{"formula": "Cr2Th3N6", "sg": "No. 139", "case": "j: 1.0, double counting: following, bands: r2scan, kelvin: 600", "xc": "r2SCAN+DMFT at 600 K with J = 1 eV, paramagnetic", "band gap of the paramagnetic state from DMFT [eV]": 0.0, "DMFT long-time local moment along one axis in the paramagnetic state, maximum over sites [μB]": 2.48, "largest equal-time local moment along one axis in DMFT [μB]": 2.875}
{"formula": "ZrTaN3", "sg": "Pnma", "case": "(110) surface", "xc": "r2SCAN", "surface energy γ [J/m²]": 0.83}
{"formula": "CsLaCdTe3", "sg": "Cmcm", "case": "(041) surface", "xc": "r2SCAN", "surface energy γ [J/m²]": 0.27}
{"formula": "BaTe2O6", "sg": "No. 63", "xc": "HSE06", "calculated min. direct gap [eV]": 3.97}
{"formula": "Li3CrO4", "sg": "No. 31", "xc": "r2SCAN+U", "net spin moment [μB per atom]": 0.12}
{"formula": "K2B2S7", "sg": "No. 15", "xc": "r2SCAN", "net spin moment [μB per atom]": 0.00}
{"formula": "LiYRuH6", "sg": "No. 216", "xc": "AFQMC on cohesion (with the RPA's size correction)", "atomisation energy per atom calculated with AFQMC [eV atom⁻¹]": 3.60, "correlation fraction of the cohesive energy (E_coh^corr/E_coh) [%]": 36}
{"formula": "Fe3P", "sg": "No. 82", "xc": "r2SCAN+DMFT at 600 K with a fixed double counting", "DMFT magnetic-ion character of the band-edge states (lesser of the two edge values, 0 if there is no gap or a broad band defines it) [%]": 0.00, "average long-lived magnetic moment of the Fe atoms from DMFT [μB]": 1.06}
{"formula": "NpTi2O6", "sg": "No. 12", "xc": "r2SCAN+U", "ΔHf [eV atom⁻¹]": -3.48}
{"formula": "Ca3SnSe4", "sg": "No. 123", "xc": "r2SCAN+rVV10", "ΔHf [eV atom⁻¹]": -1.85}
{"formula": "Rb2Mn3S4", "sg": "Ibam", "xc": "r2SCAN", "calculated energy band gap [eV]": 2.24}
{"formula": "K4BeAs2", "sg": "R-3m", "xc": "diffusion Monte Carlo on cohesion (with LDA's fixed nodes)", "E_coh (DMC) [eV atom⁻¹]": 2.35}